First-principles data

6H-zinc sulfide (No. 186) by PBEsol => lowest optical phonon at the zone centre (negative if imaginary) 42.97 cm⁻¹, mean electronic relative permittivity 6.047, long-wavelength refractive index (mean over directions) 2.459, birefringence (extraordinary less ordinary index) 0.009 [experiment: ZnS (phase not stated): refractive index 2.35 (at 589 nm, 293 K); ZnS (sphalerite, F-43m): electronic permittivity 5.2; ZnS (wurtzite, P63mc): size of the birefringence 0.004 (single crystal, at 1400 nm)]
triclinic C₁₀H₁₂Br₂CuN₄O₂ (No. 2), at p = 4 GPa by PET-OMat-S+D3(BJ) (machine-learned potential) => lowest optical phonon at the zone centre (negative if imaginary) 51.39 cm⁻¹